According to optB88-vdW, the (11-20) surface of HgNa<sub>4</sub>P<sub>2</sub> (#166) (t<sub>film</sub> = 12.4 Å) has a calculated band gap E<sub>g</sub> of 0.50 eV. At the r2SCAN+rVV10 level, the (110) surface of ZnNiTi<sub>4</sub> (#123) (t<sub>film</sub> = 8.4 Å) (remark: doubtful: the cells may be in different spin or electronic states, so their differences needn't come from the stated change) shows a WF of 4.15 eV. At the LDA level, Ge-site Ni (NiGe) in A15 Cr<sub>3</sub>Ge (1 in every 8 substituted) shows a mean density of states in a window of roughly ±0.4 eV centred on E<sub>F</sub> of 0.767 states/eV per atom. According to optB88-vdW, a neutral C monovacancy (VC) in SnTa<sub>4</sub>C<sub>2</sub>As (#187) (supercell of 32 atoms) has a mean density of states in a window of roughly ±0.4 eV centred on E<sub>F</sub> of 0.395 states/eV per atom. According to BEEF-vdW, Bi-site P (PBi) in Sr<sub>2</sub>Ca<sub>2</sub>SbBiO (#107) (1 in every 5 substituted) has a calculated largest gap near E<sub>F</sub> of 0.903 eV and a calculated energy of the lowest unoccupied state relative to the highest occupied state of 0.903 eV. According to PET-OMAD-S (machine-learned potential), PdSnS (P213) has a V/N of 19.0 Å3/atom. At the HSE06+D3(BJ) level, a sheet of Ti2CF2 (P-3m1) (1 layer) shows a mean density of states in a window of roughly ±0.2 eV centred on E<sub>F</sub> of 0.276 states/eV per atom. According to PBEsol+D3(BJ), a neutral native Rb interstitial (Rb<sub>i</sub>) in AuRbC<sub>2</sub> (#123) (supercell of 32 atoms) has a calculated largest gap near E<sub>F</sub> of 2.056 eV and a calculated energy of the lowest unoccupied state relative to the highest occupied state of 0.000 eV. According to WC, Ga<sub>2</sub>Ag<sub>5</sub>Ba (#71) (remark: doubtful: it includes the strain energy of another functional's geometry) has an enthalpy of formation of -0.17 eV atom⁻¹. According to GGA-PBEsol, a neutral Ti monovacancy (VTi) (site 2 of 3) in In<sub>2</sub>Ti<sub>5</sub> (#12) (supercell of 28 atoms) has a mean density of states in a window of roughly ±0.4 eV centred on E<sub>F</sub> of 1.220 states/eV per atom. At the HSE level, Zn-site In (InZn) in Ni<sub>2</sub>ZnSe<sub>4</sub> (#141) (1 in every 4 substituted) (remark: doubtful: it includes the strain energy of another functional's geometry) shows a substitutional energy of 0.42 eV. According to GGA-PBEsol, In-site Nb (NbIn) in CdIn<sub>2</sub>O<sub>4</sub> (cadmium indate) (#141) (1 in every 8 substituted) (remark: doubtful) has a M<sub>tot</sub> per cell of 0.157 Bohr magnetons.